Simulation summary

formula; symmetry; case; functional; remark; result
GaAl3As2SbP; Pm; neutral Al vacancy (next to 3 As and 1 Sb), 32-atom cell; PBE0; doubtful; net spin moment of the cell 1 μB
monoclinic GeSi2O6; #5; neutral germanium monovacancy, cell size N_atoms = 36; PBE+D3; -; "net spin moment of the cell 3.999 μB; largest spin moment on one atom 0.738 μB"
α-Si3N4; -; sulfur on the nitrogen site (site 4 of 4), 1-in-16 replacement; rev-vdW-DF2; doubtful: the moment doesn't fit the electron count, so bands are partly filled on this k-mesh; "net spin moment of the cell 0.766 μB; largest spin moment on one atom 0.050 μB"
MoS2; -; neutral antisite molybdenum on the sulfur sublattice in a sheet, cell size N_atoms = 36; DFT-PBE; -; "net spin moment of the cell 2 μB; largest spin moment on one atom 1.680 μB"
In2Ga2P3As; Pmm2; neutral In vacancy (next to 2 As and 2 P), 32-atom cell; DFT (LDA); doubtful; "net spin moment of the cell 0.060 μB; largest spin moment on one atom 0.008 μB"
Mg3ZnO4; Pm-3m; neutral Mg vacancy, 32-atom cell; DFT-r2SCAN; doubtful: the moment doesn't fit the electron count, so bands are partly filled on this k-mesh; "net spin moment of the cell 0.871 μB; largest spin moment on one atom 0.058 μB"
rhombohedral ordered Sc0.5In0.5N; #166; titanium on the indium site, +1.6% (0001) biaxial strain ({111} of the parent cubic lattice), 1 out of 7 replaced; DFT-r2SCAN; doubtful; "net spin moment of the cell 1 μB; largest spin moment on one atom 0.537 μB"
HfZr3O8; Pmm2; Nb substituting for Zr (site 2 of 2), 1 in 6; SCAN; -; "net spin moment of the cell 1 μB; largest spin moment on one atom 0.766 μB"